Calculations on SrTiN2(100) (No. 129) (t_film = 9.6 Å) with DFT-PBEsol yield a VBM depth below vacuum of 3.45 eV.